DFT results

Q: What does hybrid DFT (HSE06) give for BeZnGe$_2$As$_4$ (space group P$\bar{4}$2c, no. 112)?
A: The calculated energy gap is 0.44 eV.

Q: What does DFT (r2SCAN) give for Sc2Zr3C4Cl2 (space group P-3m1)?
A: The atomic volume is 15.5 Å³/atom.

Task: estimate the DFT (r2SCAN) result for SrPb$_2$NdGaTi$_3$O$_{12}$ (space group P2$_1$, no. 4).
Answer: formation energy from the elements -2.86 eV per atom

Q: What does a search for hops corrected in HSE06 (with a learned potential, which alone relaxed some or all structures) give for ferroelectric orthorhombic hafnium oxide?
A: The HSE06 diffusion barrier for interstitial copper along the most favourable path is 1.19 eV.

Task: estimate the DFT (r2SCAN) result for the (121) face of YSn$_4$ (space group I4/m, no. 87).
Answer: specific surface energy 0.58 J/m2

Task: estimate the r2SCAN+D4 result for Ti2N3H2 (space group R-3m).
Answer: crystallographic density D$_x$ 3.89 g/cm³, decomposition energy ΔE$_d$ (compound minus competing phases) 99 meV/atom and D(E$_F$) 0.19 per eV per atom

In experiments on SnSe (Pnma), the band gap is 0.9 eV (approximate).
Task: estimate the hybrid DFT (HSE06) result for β-tin selenide (space group Cmcm, no. 63).
Answer: calculated energy gap 0.48 eV

Q: What does hybrid DFT (HSE06) give for Li$_{12}$HgCd$_5$S$_{12}$ (space group C2, no. 5)?
A: The calculated energy gap is 2.62 eV.